Calculated properties

Q: What does OFR2 give for Pb substituting for Ir in NbIr3 (No. 221) (on 1 of 24 sublattice sites)?
A: The mean density of states in a window of roughly ±0.4 eV centred on E_F is 0.430 states/eV per atom.

Q: What does optPBE-vdW give for Pd8SbTe2 (100) (No. 12) (21.4 Å thick layer) (remark: doubtful: it includes the strain energy of another functional's geometry)?
A: The surface energy per unit area is 0.61 J/m^2.

Task: estimate the PBEsol result for Ga substituting for Hg in ordered Hg0.5Zn0.5S (No. 115) (on 1 of 8 sublattice sites).
Answer: ΔE_sub -0.31 eV

Q: What does r2SCAN give for Rh substituting for Mo in WC-type MoC (on 1 of 18 sublattice sites)?
A: The a-axis length is 2.910 Å, the unit-cell parameter c is 2.813 Å, the average distance from the impurity site to the 6 nearest atoms is 2.219 Å and the atomic volume change ΔΩ/Ω_0 is -0.229 %.

Task: estimate the r2SCAN result for Sn substituting for Pb in PbCd3SSe3 (No. 25) (on 1 of 4 sublattice sites).
Answer: ΔE_sub 0.62 eV

Task: estimate the r²SCAN+SOC result for the neutral N vacancy in Hf3GaN (No. 63) (30 atoms per supercell, pure elements as reference) (remark: doubtful: it includes the strain energy of another functional's geometry).
Answer: defect formation energy 4.62 eV

Q: What does HSE06 give for Cu substituting for Li in ferroelectric LiTaO3 (R3c) (1 in 14)?
A: The calculated widest band gap in the vicinity of the Fermi level is 3.281 eV and the calculated occupied-unoccupied gap is 3.281 eV.
In experiments on undoped LiTaO3 (R3c), the band gap is 4.8 eV.

Task: estimate the HSEsol result for Y2HfIr3 (No. 123) (remark: doubtful).
Answer: mean density of states in a window of roughly ±0.4 eV centred on E_F 0.283 states/eV per atom